First-principles data

r2SCAN+rVV10 shifted to the HSE06 gap run on C12H10N2 (space group Pc) finished: Abbe number = 8.4